Computed values

Bi3TeS6 (P2_1/m), no spin
functional: r2SCAN+rVV10
E_form: -0.32 eV/atom

La15ScGa16O48 (R32)
functional: HSE06
E_form: -2.78 eV/atom

ScInO (R-3m)
functional: r2SCAN
E_form: -2.22 eV/atom

cadmium uranium oxide (Cd3UO6) (P2_1/c)
functional: r2SCAN
E_form: -2.08 eV/atom

intermetallic Fe3Ni4Ga (P4/mmm)
functional: r2SCAN
E_form: -0.16 eV/atom

Ag2CdSiSeS3 (Cm)
functional: r2SCAN
E_form: -0.53 eV/atom

titanium tantalum nitride (TiTaN3) (Pnma)
functional: HSE06
E_form: -1.15 eV/atom

Ce4Ge2Bi (I-42d)
functional: r2SCAN+rVV10
E_form: -0.89 eV/atom

Ti2MoB6 (P6/mmm)
functional: r2SCAN
E_form: -0.86 eV/atom

Ba2DyCu3O7 (Pmmm)
functional: r2SCAN
E_form: -2.07 eV/atom

intermetallic Hf3Tc2Pd (P4/mmm)
functional: r2SCAN
E_form: -0.67 eV/atom

zirconium niobium carbide (ZrNbC2) (R-3m)
functional: PBEsol
E_form: -0.80 eV/atom